First-principles data

CaIrF$_{6}$ (space group R$\bar{3}$) | r²SCAN | calculated band gap E$_{g}$: 0.47 eV
BiZnO$_{2}$F (space group P4mm) | r2SCAN+rVV10 | calculated band gap E$_{g}$: 1.41 eV
CaMo$_{2}$O$_{4}$ (space group Pmmn) | r2SCAN+U | calculated band gap E$_{g}$: 3.17 eV
CdGeAsP (space group Cc) | r²SCAN | calculated band gap E$_{g}$: 0.65 eV